crystal  space group  case  theory  average volume per atom [A^3/atom]
molybdenum monocarbide  P42mc, no. 105  -  r²SCAN  10
NaMoSe2  P-1  no spin  HSE06+D3  18